DFT results

Compound, Case, Theory, Remark, T_max of the ALD window (temperature scan from 50 to 400 °C) [°C]
CpIr(COD)/NH3/H2 thermal ALD process for Ir on Ir(111), "doses: 10 Pa for 2 s then 100 Pa for 10 s then 100 Pa for 10 s, with 5 s purges, cod: 1,5-cyclooctadiene", a mean-field microkinetic model on r2SCAN+rVV10//rev-vdW-DF2 (worse than guessing on published processes), "this model missed its lab check; the model has no sink for the precursor's carbon, so any that stays limits growth; no sign that the precursor is stable", 400
thermal ALD of Rh on Rh(211) using Rh(acac)(CO)2 and H2, "doses: 10 Pa for 2 s then 100 Pa for 10 s, with 5 s purges, acac: acetylacetonate", a mean-field microkinetic model on RPBE//rev-vdW-DF2 (worse than guessing on published processes), "this model missed its lab check; every site acts as a step edge in the model; the precursor already loosens a ligand as it lands; the model has no sink for the precursor's carbon, so any that stays limits growth; no sign that the precursor is stable; saturation is unsure, as dense layers rebuild the surface", 400